First-principles data

## zinc-blende GaAs [F-43m], Mg on Ga's site next to O on As's site, charge -2, atom: O with 2 Ga at 1.92 Å and 1 Mg at 1.99 Å, part of the defect
HSE06 ΔSCF on r2SCAN geometries results
remark: such values missed their lab check; one k-point can split like atoms by about 0.3 eV
O 1s binding energy minus that of oxygen substituting for arsenic in charge state +1: -1.41 eV